DFT results

## SiF$_{3}$CH$_{3}$ on the silicon-terminated PtSi(011) surface, Miller index referred to axes b < a < c
rev-vdW-DF2 results
remark: this method missed its lab check
ΔE$_{ads}$ (negative for stable adsorption): -0.29 eV
formation energy (gas-phase reference states: CH$_{4}$, SiH$_{4}$, HF, H$_{2}$): -4.15 eV

## H$_{2}$O on bare, buckled-dimer Si$_{0.5}$Ge$_{0.5}$(100) with p(2×2) periodicity, adsorbed without dissociation, 0.82/nm²
HSE06-D3//r2SCAN+rVV10 results
remark: the same calculation in r2SCAN+rVV10 missed its lab check; one random arrangement of the alloy
binding energy to the surface (negative if bound): -0.82 eV

## thiophene adsorbed on bare Co(0001), adsorbed without dissociation, 1.19/nm²
vdW-DF2 results
remark: the same calculation in r2SCAN+rVV10 missed its lab check; at best metastable, as a reacted form is lower in r2SCAN+rVV10
binding energy to the surface (negative if bound): -0.26 eV

## surface-bound SiH$_{4}$ on silicon-terminated C54-TiSi$_{2}$(111)
RPBE//rev-vdW-DF2 results
remark: the same calculation in rev-vdW-DF2 missed its lab check; a pose with a barely broken bond is lower; some starts fell apart, so it may be short-lived
ΔE$_{ads}$ (negative for stable adsorption): 0.10 eV